At the rSCAN level, monoclinic NbTaN2 (C2/m) (at 6 GPa) shows a density of states within about 0.2 eV of the Fermi level of 0.299 states/eV per atom.

At the DFT (LDA) level, hexagonal AlAg (P-6m2) (uniaxial ε_[0001] = +2.4%, ε⊥ = 0) shows a density of states within about 0.2 eV of the Fermi level of 0.281 states/eV per atom and a mean Fermi velocity of 9.667 10⁵ m/s.